transition-state theory with Eckart tunneling on ωB97M-V//ωB97X-D3(BJ) predicts that the bimolecular gas-phase abstraction step NH2 + W(CH3)6 → NH3 + W(CH2)(CH3)5 (remark: not checked against measurements) has a log10 per-collision reaction probability (HPL, 100 °C) of -6.1, a log10 per-collision reaction probability (HPL, 200 °C) of -5.8, a log10 per-collision reaction probability (HPL, 300 °C) of -5.5 and a log10 per-collision reaction probability (HPL, 400 °C) of -5.3.
r2SCAN on HSE06 geometries gives the zirconium–yttrium complex (Zr_Hf–Y_Hf) in orthorhombic hafnium(IV) oxide (HfO2) (Pca2_1, no. 29) (net charge +1, spin quantum number 1, approx. C1 local symmetry) (remark: the electron may be partly the host's own) a net unpaired spin on all hafnium atoms combined of -0.07 electrons, a net unpaired spin on all oxygen atoms combined of 2.07 electrons, a net unpaired spin on all yttrium atoms combined of 0.00 electrons and a net unpaired spin on all zirconium atoms combined of 0.00 electrons.